Relaxed structures from a DFT study of a regular O atom near the interface of amorphous SiO2 on rutile SnO2(101)

They can include metastable forms and reference structures, such as a clean host or a free molecule. Learned potentials proposed many of the starting structures, and made any amorphous part.

A reaction's end (HO180Si40Sn50, charge +1), relaxed in r2SCAN:
271
Lattice="12.4198 0 0 1.6496 10.9909 0 0 0 26.076" pbc="T T T"
O 2.336 5.261 0.021
O 5.022 1.397 0.228
O 7.297 2.326 0.235
O 8.556 7.935 0.312
O 6.01 6.496 0.419
O 2.202 0.213 0.558
Sn 0.321 1.343 0.733
O 10.802 8.811 0.709
O 13.896 10.337 0.818
Sn 1.185 6.453 1.057
Sn 6.751 0.502 1.239
Sn 10.163 6.902 1.228
Sn 6.654 8.205 1.16
Sn 3.252 9.406 1.242
Sn 3.266 1.756 1.295
Sn 8.518 3.728 1.281
Sn 5.075 5.044 1.268
Sn 11.976 10.39 1.307
O 10.909 1.286 1.848
O 11.887 6.351 2.048
O 3.85 3.528 2.06
O 6.684 4.146 2.114
O 8.994 5.533 2.089
O 2.041 7.909 2.057
O 4.856 8.587 2.111
O 7.308 10.002 2.085
O 10.147 10.896 2.146
O 1.334 2.031 2.303
O 1.596 5.214 2.923
O 6.215 1.403 3.014
O 8.686 2.756 3.008
O 11.404 3.686 3.043
O 4.398 5.857 3.022
O 9.707 7.931 3.041
O 3.503 0.77 3.09
O 6.928 7.338 3.078
O 12.206 9.471 3.098
O 2.74 10.155 3.186
Sn 10.516 2.102 3.782
Sn 3.228 4.36 3.845
Sn 12.19 5.308 3.842
Sn 6.844 3.17 3.907
Sn 8.587 6.486 3.934
Sn 5.069 7.615 3.9
Sn 1.522 8.696 3.921
Sn 10.329 9.75 3.892
Sn 6.792 10.855 3.905
Sn 1.635 0.978 3.985
O 9.342 0.567 4.692
O 12.129 1.214 4.722
O 4.968 3.486 4.708
O 7.47 4.958 4.745
O 10.31 5.714 4.743
O 12.783 7.16 4.693
O 3.193 7.832 4.729
O 8.48 10.026 4.74
O 2.19 2.818 4.765
O 5.633 9.394 4.77
O 4.635 0.734 5.726
O 7.083 2.25 5.719
O 9.933 2.91 5.669
O 12.423 4.478 5.732
O 2.811 5.155 5.715
O 5.291 6.664 5.723
O 10.583 8.833 5.731
O 1.82 0.101 5.812
O 8.1 7.313 5.763
O 13.428 9.496 5.758
Sn 8.808 1.409 6.487
Sn 5.195 2.546 6.534
Sn 10.534 4.691 6.493
Sn 3.423 6.936 6.548
Sn 12.271 7.965 6.513
Sn 12.34 0.325 6.565
Sn 1.676 3.654 6.569
Sn 6.953 5.803 6.559
Sn 8.724 9.087 6.575
Sn 5.152 10.233 6.599
O 10.47 0.565 7.385
O 0.535 2.123 7.403
O 3.354 2.829 7.436
O 5.819 4.319 7.419
O 8.666 4.975 7.358
O 11.155 6.473 7.409
O 1.545 7.19 7.39
O 3.998 8.721 7.417
O 6.856 9.396 7.404
O 9.329 10.887 7.364
O 5.447 1.565 8.331
O 10.771 3.756 8.331
O 2.974 0.075 8.411
O 8.303 2.217 8.362
O 1.159 4.493 8.391
O 3.648 6.009 8.375
O 6.482 6.673 8.377
O 8.965 8.181 8.433
O 11.796 8.806 8.393
O 1.809 10.406 8.422
Sn 8.911 4.009 9.124
Sn 7.124 0.71 9.162
Sn 3.615 1.876 9.239
Sn 12.466 2.958 9.206
Sn 5.32 5.211 9.236
Sn 1.8 6.295 9.207
Sn 10.674 7.314 9.203
Sn 7.037 8.47 9.212
Sn 12.339 10.615 9.19
Sn 3.489 9.556 9.258
O 11.305 1.41 10.047
O 7.089 4.429 10.027
O 9.562 5.79 10.029
O 1.74 2.187 10.129
O 2.321 8.08 10.129
O 5.17 8.715 10.061
O 7.734 10.194 10.082
O 10.491 10.896 10.074
O 4.365 3.618 10.16
O 12.377 6.551 10.184
O 3.784 0.794 10.936
O 6.513 1.623 10.888
O 11.822 3.843 10.948
O 2.154 5.195 10.902
O 9.132 3.189 11.013
O 4.816 6.086 11.026
O 7.278 7.483 10.998
O 10.11 8.113 11.129
O 12.55 9.691 11.052
O 2.934 10.4 11.124
Sn 7.161 3.311 11.698
Sn 8.887 6.644 11.707
Sn 10.71 2.205 11.797
Sn 5.431 0.038 11.898
Sn 1.993 1.137 11.902
Sn 12.83 5.426 11.85
Sn 10.702 9.916 11.885
Sn 3.795 4.514 11.958
H 10.515 4.806 12.046
Sn 5.408 7.875 11.969
Sn 1.768 8.961 11.98
O 10.656 5.572 12.645
O 12.572 1.736 12.665
O 6.236 9.48 12.688
O 9.035 10.808 12.701
O 9.634 0.811 12.836
O 3.235 2.775 12.816
O 5.723 4.233 12.83
O 7.983 5.287 12.805
O 3.49 8.092 12.793
O 1.244 7.028 12.9
O 1.048 4.149 13.202
O 7.812 2.573 13.362
O 5.271 1.233 13.488
O 10.954 3.364 13.548
Si 8.11 1.033 13.593
O 3.401 5.519 13.609
O 5.955 6.848 13.59
O 2.635 0.584 13.695
Si 6.555 5.397 13.708
Si 2.737 6.946 13.741
O 11.023 9.169 13.664
Si 12.559 2.981 13.809
O 13.611 9.615 13.782
Si 3.807 1.677 13.983
Si 10.552 4.954 14.419
Si 12.273 9.399 14.676
O 10.217 6.532 14.815
O 7.885 0.776 15.138
O 12.038 4.81 15.14
O 0.43 2.279 15.191
O 9.359 4.188 15.157
O 6.849 4.951 15.213
O 2.709 7.456 15.255
O 3.877 2.173 15.516
O 12.171 8.094 15.669
O 12.072 10.618 15.728
Si 8.098 4.438 16.129
Si 10.879 7.246 16.13
Si 7.51 1.409 16.595
O 7.778 2.996 16.748
Si 12.532 5.096 16.701
Si 12.425 2.201 16.751
Si 2.713 6.887 16.774
O 5.942 1.173 16.93
O 1.512 5.82 16.852
O 10.901 1.767 17.017
Si 4.595 2.094 16.979
O 9.713 7.938 16.998
O 4.024 5.994 17.059
Si 10.145 0.332 17.158
O 8.463 5.554 17.222
O 11.392 6.108 17.195
O 1.034 1.131 17.312
O 5.068 3.595 17.359
O 12.596 3.668 17.422
O 8.582 0.613 17.511
O 2.587 8.128 17.818
Si 8.846 6.947 17.97
O 3.541 1.509 18.067
Si 4.706 4.971 18.105
O 7.533 7.8 18.294
O 12.407 10.496 18.403
Si 2.069 1.002 18.533
O 5.047 8.252 18.503
O 5.966 5.756 18.758
Si 3.605 8.827 18.899
O 3.711 10.425 18.876
Si 6.216 7.335 19.08
O 3.75 4.56 19.337
O 9.573 6.604 19.36
O 1.479 1.92 19.74
Si 12.447 10.539 20.019
O 3.239 8.423 20.411
O 12.498 9.026 20.546
O 9.502 0.331 20.601
O 12.104 0.335 20.554
O 6.358 7.572 20.667
Si 0.376 1.741 20.932
Si 3.854 4.558 20.943
Si 9.78 6.327 20.929
O 11.681 2.909 21.197
O 9.809 4.747 21.204
O 1.374 6.874 21.339
O 2.512 3.814 21.421
O 11.196 6.904 21.391
O 7.959 9.559 21.404
O 3.902 6.077 21.459
O 5.772 1.223 21.627
O 5.124 3.757 21.597
Si 2.912 7.34 21.56
Si 12.493 7.795 21.58
O 8.623 7.012 21.819
Si 7.407 8.064 21.788
Si 9.311 0.853 22.125
Si 10.451 3.561 22.069
O 9.268 2.459 22.222
O 1.212 1.719 22.332
Si 8.072 10.89 22.319
Si 5.183 2.431 22.536
O 7.965 0.199 22.709
Si 2.277 2.875 22.703
O 10.647 0.409 22.932
O 3.044 7.96 23.024
O 3.682 2.186 23.125
O 12.536 8.351 23.1
O 6.686 8.149 23.239
O 10.858 4.112 23.562
O 4.675 9.857 23.691
O 7.193 10.648 23.652
O 1.742 3.928 23.808
O 6.126 2.477 23.876
O 2.116 10.28 23.879
Si 3.27 9.153 24.076
Si 6.185 9.456 24.096
Si 11.541 0.079 24.217
O 10.305 8.455 24.385
Si 11.955 8.434 24.585
O 11.804 1.419 25.08
O 12.19 10.044 25.088
Si 10.816 4.438 25.155
Si 1.514 4.043 25.378
Si 5.866 2.593 25.459
O 10.332 5.914 25.577
O 12.73 7.433 25.581
O 3.259 8.505 25.558
O 5.102 3.967 25.692
O 12.359 4.272 25.747
Si 9.543 9.048 25.678
O 6.258 9.31 25.677
O 9.056 10.553 25.688
O 1.929 2.61 26.007
O 9.822 3.412 25.957

A reaction's end (HO180Si40Sn50, charge +1), relaxed in r2SCAN:
271
Lattice="12.4198 0 0 1.6496 10.9909 0 0 0 26.076" pbc="T T T"
O 2.347 5.255 0.028
O 5.022 1.389 0.222
O 7.295 2.317 0.229
O 8.552 7.923 0.305
O 5.998 6.491 0.415
O 2.203 0.206 0.557
Sn 0.323 1.335 0.733
O 10.797 8.799 0.706
O 13.897 10.329 0.816
Sn 1.181 6.445 1.051
Sn 6.746 0.489 1.23
Sn 10.16 6.89 1.223
Sn 6.65 8.197 1.156
Sn 3.252 9.398 1.236
Sn 3.268 1.746 1.295
Sn 8.515 3.713 1.276
Sn 5.067 5.037 1.266
Sn 11.974 10.382 1.298
O 10.91 1.275 1.85
O 11.885 6.348 2.047
O 3.85 3.518 2.062
O 6.681 4.138 2.11
O 8.991 5.518 2.085
O 2.043 7.899 2.053
O 4.854 8.583 2.113
O 7.311 9.987 2.084
O 10.143 10.884 2.137
O 1.335 2.022 2.304
O 1.592 5.206 2.922
O 6.211 1.39 3.005
O 8.683 2.744 3.004
O 11.401 3.683 3.04
O 4.393 5.849 3.022
O 9.698 7.913 3.033
O 3.504 0.759 3.091
O 6.919 7.322 3.073
O 12.203 9.453 3.086
O 2.741 10.149 3.182
Sn 10.519 2.098 3.778
Sn 3.223 4.352 3.844
Sn 12.188 5.303 3.84
Sn 6.836 3.155 3.899
Sn 8.577 6.465 3.925
Sn 5.061 7.607 3.898
Sn 1.522 8.693 3.912
Sn 10.323 9.726 3.875
Sn 6.791 10.841 3.902
Sn 1.638 0.969 3.987
O 9.352 0.541 4.669
O 12.133 1.21 4.723
O 4.962 3.475 4.706
O 7.462 4.942 4.745
O 10.304 5.71 4.745
O 12.786 7.153 4.688
O 3.187 7.83 4.731
O 8.48 10.011 4.732
O 2.187 2.813 4.767
O 5.641 9.376 4.777
O 4.639 0.712 5.729
O 7.076 2.221 5.701
O 9.913 2.902 5.661
O 12.416 4.477 5.733
O 2.803 5.152 5.713
O 5.273 6.654 5.722
O 10.577 8.81 5.717
O 13.431 9.495 5.75
O 1.832 0.091 5.816
O 8.085 7.295 5.753
Sn 8.803 1.361 6.449
Sn 5.19 2.529 6.529
Sn 10.53 4.689 6.493
Sn 6.927 5.797 6.55
Sn 12.276 7.963 6.501
Sn 12.352 0.32 6.565
Sn 1.674 3.655 6.571
Sn 3.405 6.934 6.552
Sn 8.714 9.058 6.562
Sn 5.166 10.211 6.611
O 10.479 0.58 7.379
O 0.531 2.129 7.4
O 3.35 2.821 7.435
O 5.816 4.302 7.416
O 8.654 4.997 7.363
O 11.157 6.48 7.425
O 1.536 7.188 7.403
O 4 8.71 7.427
O 6.869 9.363 7.43
O 9.329 10.842 7.352
O 5.437 1.546 8.325
O 8.251 2.157 8.295
O 10.728 3.734 8.316
O 2.986 0.06 8.417
O 1.14 4.502 8.386
O 3.629 5.996 8.375
O 6.47 6.659 8.374
O 8.976 8.114 8.427
O 11.817 8.861 8.355
O 1.831 10.425 8.429
Sn 8.821 3.909 9.04
Sn 7.104 0.666 9.148
Sn 3.61 1.872 9.242
Sn 12.46 2.965 9.201
Sn 5.296 5.206 9.231
Sn 1.789 6.293 9.234
Sn 10.723 7.402 9.195
Sn 7.076 8.417 9.25
Sn 12.367 10.657 9.196
Sn 3.511 9.545 9.272
O 7.073 4.425 9.987
O 10.495 10.893 10.047
O 11.297 1.456 10.065
O 1.732 2.199 10.126
O 9.767 5.647 10.114
O 2.334 8.084 10.13
O 5.21 8.685 10.075
O 7.747 10.161 10.091
O 4.331 3.624 10.161
O 12.362 6.603 10.185
H 10.553 5.055 10.396
O 3.778 0.787 10.938
O 6.492 1.617 10.861
O 9.059 3.122 10.916
O 11.718 3.969 10.857
O 2.072 5.219 10.941
O 4.801 6.08 11.02
O 7.405 7.378 11.012
O 12.568 9.699 11.035
O 10.124 8.133 11.085
O 2.948 10.406 11.118
Sn 7.129 3.316 11.676
Sn 10.67 2.315 11.799
Sn 5.436 0.039 11.898
Sn 1.984 1.15 11.905
Sn 12.714 5.5 11.922
Sn 9.046 6.619 11.859
Sn 10.725 9.946 11.87
Sn 3.736 4.53 11.961
Sn 5.46 7.84 11.971
Sn 1.787 8.976 11.988
O 12.567 1.786 12.615
O 6.31 9.441 12.673
O 9.049 10.824 12.686
O 9.642 0.846 12.808
O 3.219 2.775 12.816
O 5.696 4.23 12.814
O 7.972 5.244 12.779
O 10.742 5.769 12.751
O 3.526 8.103 12.781
O 1.265 7.075 12.913
O 1.043 4.177 13.172
O 7.809 2.586 13.331
O 5.267 1.236 13.481
O 10.957 3.421 13.507
Si 8.125 1.052 13.574
O 3.402 5.536 13.622
O 5.971 6.83 13.599
O 11.046 9.192 13.643
O 2.638 0.577 13.689
Si 6.558 5.371 13.697
Si 2.761 6.976 13.743
Si 12.541 3.017 13.772
O 13.628 9.655 13.78
Si 3.804 1.679 13.981
Si 10.556 5.133 14.375
Si 12.286 9.438 14.671
O 10.125 6.653 14.924
O 7.902 0.804 15.121
O 9.39 4.285 15.099
O 12.034 4.949 15.107
O 0.413 2.338 15.163
O 6.853 4.941 15.204
O 2.747 7.502 15.251
O 3.883 2.179 15.511
O 12.167 8.156 15.69
O 12.086 10.672 15.707
Si 8.143 4.485 16.098
Si 10.872 7.332 16.198
Si 7.543 1.452 16.577
Si 12.435 2.259 16.729
O 7.848 3.033 16.718
Si 12.528 5.17 16.672
O 1.525 5.865 16.829
Si 2.728 6.926 16.769
O 5.974 1.223 16.917
O 10.925 1.798 17.028
Si 4.614 2.122 16.97
Si 10.165 0.366 17.149
O 4.033 6.029 17.067
O 9.741 8.022 17.113
O 8.47 5.609 17.199
O 11.414 6.177 17.23
O 1.073 1.209 17.278
O 5.081 3.628 17.334
O 12.586 3.734 17.379
O 8.602 0.646 17.498
O 2.594 8.163 17.816
Si 8.841 6.979 17.996
O 3.57 1.536 18.068
Si 4.712 4.991 18.099
O 7.522 7.825 18.316
O 12.416 10.515 18.392
Si 2.084 1.043 18.513
O 5.045 8.277 18.535
O 5.963 5.772 18.773
O 3.707 10.463 18.846
Si 3.602 8.866 18.9
Si 6.211 7.349 19.102
O 3.755 4.549 19.322
O 9.531 6.58 19.389
O 1.481 1.946 19.727
Si 12.451 10.554 20.007
O 3.224 8.477 20.416
O 12.109 0.35 20.545
O 12.496 9.042 20.54
O 9.505 0.343 20.595
O 6.363 7.569 20.691
Si 0.381 1.756 20.919
Si 3.857 4.574 20.928
Si 9.774 6.331 20.952
O 11.682 2.919 21.194
O 9.803 4.755 21.244
O 1.379 6.892 21.325
O 2.514 3.842 21.424
O 3.906 6.105 21.412
O 11.201 6.911 21.378
O 7.95 9.568 21.411
Si 2.914 7.364 21.542
O 5.773 1.236 21.624
O 5.124 3.777 21.595
Si 12.494 7.807 21.567
Si 7.41 8.072 21.806
O 8.635 7.031 21.855
Si 9.313 0.853 22.122
Si 10.457 3.559 22.08
O 9.275 2.458 22.234
O 1.219 1.733 22.319
Si 8.068 10.902 22.32
Si 5.185 2.448 22.529
O 7.964 0.203 22.705
Si 2.28 2.89 22.696
O 10.646 0.4 22.929
O 3.054 7.959 23.017
O 3.684 2.202 23.119
O 12.538 8.353 23.093
O 6.691 8.162 23.258
O 10.88 4.095 23.575
O 4.674 9.866 23.697
O 7.188 10.667 23.655
O 1.74 3.931 23.812
O 6.128 2.486 23.871
O 2.116 10.276 23.877
Si 3.272 9.15 24.072
Si 6.185 9.471 24.103
Si 11.54 0.073 24.214
O 10.307 8.443 24.381
Si 11.956 8.427 24.577
O 11.804 1.412 25.081
O 12.189 10.038 25.087
Si 10.826 4.426 25.164
Si 1.522 4.038 25.382
Si 5.864 2.589 25.454
O 10.332 5.902 25.576
O 12.73 7.426 25.574
O 3.26 8.499 25.553
O 5.096 3.959 25.692
Si 9.541 9.035 25.672
O 6.257 9.322 25.685
O 9.055 10.54 25.681
O 12.369 4.275 25.763
O 1.932 2.603 26.007
O 9.834 3.399 25.966

A reaction's end (HO180Si40Sn50, charge +1), relaxed in HSE06:
271
Lattice="12.4198 0 0 1.6496 10.9909 0 0 0 26.076" pbc="T T T"
O 2.276 5.248 0.035
O 5.004 1.405 0.275
O 7.28 2.314 0.279
O 8.56 7.94 0.363
O 6.005 6.487 0.47
O 2.187 0.21 0.596
O 10.81 8.804 0.735
Sn 0.31 1.321 0.756
O 13.882 10.327 0.851
Sn 1.166 6.456 1.072
Sn 6.645 8.202 1.177
Sn 6.744 0.497 1.271
Sn 3.243 1.758 1.323
Sn 8.512 3.722 1.312
Sn 5.09 5.032 1.312
Sn 10.157 6.895 1.253
Sn 3.24 9.399 1.257
Sn 11.971 10.38 1.345
O 10.903 1.269 1.876
O 3.832 3.53 2.079
O 6.688 4.13 2.146
O 8.987 5.527 2.107
O 11.878 6.329 2.059
O 2.025 7.906 2.067
O 4.843 8.574 2.119
O 7.283 10.008 2.097
O 10.138 10.873 2.169
O 1.318 2.005 2.322
O 6.223 1.389 3.044
O 8.687 2.754 3.03
O 1.59 5.217 2.954
O 4.401 5.845 3.047
O 3.497 0.776 3.111
O 11.404 3.675 3.084
O 6.924 7.343 3.095
O 9.71 7.918 3.064
O 12.201 9.466 3.127
O 2.736 10.142 3.203
Sn 10.517 2.094 3.804
Sn 6.847 3.159 3.933
Sn 3.221 4.356 3.861
Sn 12.189 5.301 3.859
Sn 8.584 6.481 3.947
Sn 5.068 7.613 3.911
Sn 1.522 8.69 3.937
Sn 10.325 9.743 3.912
Sn 6.785 10.853 3.92
Sn 1.63 0.968 4.001
O 9.336 0.566 4.704
O 12.128 1.199 4.736
O 4.969 3.472 4.718
O 12.778 7.162 4.703
O 3.193 7.82 4.735
O 8.475 10.011 4.747
O 2.183 2.817 4.774
O 7.465 4.959 4.753
O 10.307 5.702 4.751
O 5.624 9.396 4.774
O 4.638 0.724 5.738
O 7.087 2.251 5.736
O 9.938 2.9 5.684
O 12.425 4.482 5.746
O 2.818 5.146 5.728
O 5.294 6.671 5.731
O 10.583 8.835 5.744
O 1.82 0.1 5.823
O 8.105 7.305 5.772
O 13.434 9.488 5.77
Sn 8.813 1.403 6.495
Sn 5.196 2.542 6.539
Sn 10.537 4.688 6.496
Sn 12.275 7.963 6.519
Sn 12.343 0.319 6.573
Sn 1.677 3.651 6.574
Sn 6.955 5.802 6.561
Sn 3.427 6.933 6.55
Sn 8.724 9.083 6.578
Sn 5.153 10.228 6.604
O 10.475 0.554 7.387
O 0.535 2.124 7.404
O 3.357 2.818 7.433
O 5.817 4.324 7.413
O 8.669 4.965 7.353
O 11.155 6.478 7.406
O 1.55 7.181 7.388
O 3.995 8.723 7.415
O 6.857 9.385 7.399
O 9.326 10.888 7.36
O 5.452 1.571 8.33
O 10.777 3.761 8.329
O 2.983 0.067 8.411
O 8.314 2.208 8.363
O 1.171 4.486 8.39
O 3.656 6.016 8.373
O 6.493 6.668 8.374
O 8.971 8.186 8.432
O 11.808 8.801 8.395
O 1.815 10.409 8.425
Sn 8.919 4.005 9.112
Sn 7.129 0.706 9.152
Sn 3.621 1.875 9.231
Sn 12.473 2.959 9.2
Sn 5.328 5.211 9.224
Sn 1.81 6.295 9.199
Sn 10.684 7.315 9.194
Sn 7.042 8.47 9.204
Sn 12.348 10.613 9.189
Sn 3.495 9.554 9.253
O 11.307 1.415 10.04
O 7.1 4.419 10.008
O 9.569 5.795 10.008
O 5.177 8.71 10.047
O 1.746 2.18 10.117
O 4.367 3.624 10.14
O 2.326 8.085 10.119
O 7.729 10.201 10.063
O 10.498 10.88 10.059
O 12.389 6.542 10.171
O 3.791 0.809 10.928
O 6.527 1.619 10.87
O 11.84 3.843 10.937
O 2.167 5.2 10.889
O 9.146 3.196 10.997
O 4.832 6.085 11.006
O 7.293 7.496 10.984
O 12.561 9.694 11.046
O 10.124 8.107 11.122
O 2.946 10.399 11.117
Sn 7.174 3.303 11.67
Sn 8.896 6.644 11.675
Sn 10.721 2.214 11.783
Sn 12.848 5.427 11.832
Sn 5.434 0.04 11.879
Sn 1.999 1.141 11.887
Sn 3.812 4.517 11.935
Sn 5.419 7.875 11.949
Sn 10.713 9.916 11.869
H 10.538 4.807 12.037
Sn 1.781 8.963 11.969
O 12.584 1.755 12.647
O 10.674 5.575 12.627
O 6.239 9.483 12.651
O 9.045 10.809 12.673
O 9.635 0.822 12.802
O 3.251 2.787 12.798
O 5.749 4.243 12.787
O 8.003 5.306 12.781
O 3.502 8.094 12.774
O 1.266 7.028 12.873
O 1.048 4.162 13.192
O 7.813 2.567 13.331
O 5.273 1.232 13.459
O 10.958 3.369 13.524
Si 8.115 1.031 13.565
O 3.417 5.523 13.573
O 5.97 6.848 13.558
O 2.641 0.602 13.673
Si 6.575 5.402 13.672
Si 2.752 6.946 13.719
O 11.029 9.199 13.652
Si 12.56 2.995 13.798
O 13.614 9.602 13.766
Si 3.818 1.687 13.961
Si 10.559 4.96 14.392
Si 12.278 9.404 14.665
O 10.229 6.535 14.79
O 7.889 0.78 15.11
O 9.364 4.198 15.124
O 12.038 4.802 15.121
O 0.424 2.283 15.174
O 6.857 4.951 15.175
O 2.73 7.435 15.237
O 3.897 2.172 15.496
O 12.165 8.097 15.648
O 12.089 10.614 15.727
Si 8.102 4.44 16.093
Si 10.88 7.245 16.108
Si 7.515 1.412 16.566
Si 12.431 2.204 16.735
O 7.78 2.998 16.708
Si 12.529 5.097 16.68
O 1.501 5.832 16.833
Si 2.714 6.882 16.762
O 5.951 1.178 16.913
O 10.914 1.76 17.012
Si 4.599 2.09 16.966
O 9.713 7.931 16.975
O 4.004 5.975 17.08
Si 10.15 0.331 17.151
O 8.46 5.552 17.188
O 11.388 6.106 17.169
O 1.047 1.144 17.296
O 5.058 3.589 17.362
O 12.596 3.672 17.401
O 8.586 0.621 17.482
O 2.596 8.131 17.794
Si 8.842 6.94 17.939
O 3.546 1.496 18.047
Si 4.708 4.962 18.117
O 7.532 7.8 18.252
O 12.386 10.502 18.411
Si 2.072 1.004 18.521
O 5.052 8.266 18.48
O 5.969 5.767 18.739
Si 3.608 8.83 18.879
O 3.701 10.428 18.864
Si 6.221 7.346 19.049
O 9.551 6.586 19.334
O 3.788 4.548 19.371
O 1.48 1.926 19.726
Si 12.437 10.555 20.024
O 3.245 8.414 20.387
O 12.082 0.377 20.542
O 9.488 0.329 20.614
O 6.377 7.588 20.631
O 12.515 9.053 20.572
Si 0.375 1.768 20.919
Si 9.778 6.338 20.903
Si 3.866 4.569 20.976
O 11.689 2.942 21.204
O 9.803 4.764 21.206
O 1.376 6.895 21.345
O 11.202 6.916 21.329
O 2.519 3.832 21.445
O 7.949 9.584 21.396
O 3.899 6.092 21.474
Si 2.913 7.357 21.557
Si 12.489 7.804 21.58
O 5.755 1.24 21.656
O 5.126 3.776 21.654
O 8.637 7.046 21.793
Si 7.409 8.084 21.763
Si 9.305 0.86 22.133
Si 10.445 3.577 22.067
O 9.275 2.465 22.209
O 1.215 1.729 22.312
Si 8.063 10.902 22.327
Si 5.173 2.44 22.574
O 7.953 0.219 22.711
Si 2.27 2.88 22.712
O 10.627 0.41 22.956
O 3.044 7.991 23.013
O 3.668 2.192 23.144
O 12.499 8.322 23.112
O 6.674 8.152 23.205
O 10.821 4.126 23.568
O 4.677 9.861 23.713
O 7.197 10.634 23.66
O 1.719 3.905 23.83
O 6.103 2.47 23.921
O 2.108 10.288 23.886
Si 3.266 9.166 24.083
Si 6.188 9.441 24.091
Si 11.525 0.068 24.234
O 10.291 8.452 24.423
Si 11.94 8.423 24.604
O 11.787 1.393 25.115
O 12.19 10.026 25.103
Si 10.781 4.441 25.162
Si 1.47 4.025 25.394
Si 5.854 2.588 25.503
O 10.321 5.916 25.604
O 12.716 7.424 25.598
O 3.247 8.524 25.566
O 5.112 3.97 25.738
O 12.315 4.243 25.745
Si 9.543 9.047 25.719
O 6.277 9.264 25.666
O 9.051 10.546 25.733
O 1.893 2.604 26.043
O 9.772 3.43 25.959
